NaMg₄AlP₄ (P-3m1) was studied in LAK, where its volume per atom equals 20.1 Å3/atom. Within r2SCAN meta-GGA, Rb₂ZnTiO₄ (Cmc2₁) is found to have a volume per atom of 18.1 Å3/atom.